DFT results

Calculations on Fe$_{7}$Cu (space group Fm$\bar{3}$m) with rVV10 yield a total magnetic moment per atom of 2.16 Bohr magnetons per atom.

Calculations on FeGa$_{2}$Al$_{6}$ (space group P$\bar{6}$2m) (uud spin arrangement) with BEEF-vdW yield a total magnetic moment per atom of 0.01 Bohr magnetons per atom.